DFT results

Task: estimate the GAM result for CrPd6In (P4/mmm) (+0.5% uniaxial strain along [100]).
Answer: DOS near EF (about ±0.4 eV) 0.892 states/eV per atom and maximum local spin moment 3.290 μB

Task: estimate the HSE06 result for Sn₂In₂Te₅ (No. 164) (P3̄m1 atomic arrangement with 29% mixed pairs).
Answer: DOS near EF (about ±0.4 eV) 0.190 states/eV per atom

Task: estimate the TM result for Mo₄Cr₃WMn₄Mg₄ (No. 215) (remark: doubtful).
Answer: DOS near EF (about ±0.4 eV) 0.541 states/eV per atom, spin polarization near the Fermi level -52.04 % and maximum local spin moment 2.100 μB

Q: What does SCAN give for ZrIrCuAl (No. 215)?
A: The DOS near EF (about ±0.4 eV) is 0.530 states/eV per atom.

Q: What does HSE06 give for V₁₀CuAu (No. 12) (under +3% shear between [010] and [100])?
A: The DOS near EF (about ±0.4 eV) is 0.664 states/eV per atom, the strain energy per atom is 2.414 meV/atom and the shearing stress is 1.971 GPa.

Q: What does SOGGA give for Lu6Se5 (C2/m) (+1.6% biaxial strain in the (001) plane)?
A: The DOS near EF (about ±0.4 eV) is 0.565 states/eV per atom.

Task: estimate the LDA result for FeBiO4 (I41/a) (at 6 GPa).
Answer: DOS near EF (about ±0.4 eV) 0.308 states/eV per atom, spin polarization near the Fermi level 66.95 % and maximum local spin moment 2.630 μB

Task: estimate the HSE06 result for La₂PdAuAg₄ (No. 1) (P1 atomic arrangement with 33% mixed pairs).
Answer: DOS near EF (about ±0.4 eV) 0.332 states/eV per atom

Task: estimate the MS-B86bl result for SrMnPtAs2 (F222).
Answer: DOS near EF (about ±0.4 eV) 0.462 states/eV per atom and maximum local spin moment 3.620 μB

Task: estimate the rMS-RPBEl result for Sn₅PbSe₈ (No. 12).
Answer: DOS near EF (about ±0.4 eV) 0.459 states/eV per atom

Task: estimate the PBEsol result for V₃MoGe₈ (No. 71).
Answer: DOS near EF (about ±0.4 eV) 0.427 states/eV per atom

Task: estimate the HSE12s+SOC result for Sc₆Bi₂SbTe₃ (No. 12) ((001) biaxial strain, ε = -4.5%).
Answer: DOS near EF (about ±0.4 eV) 0.431 states/eV per atom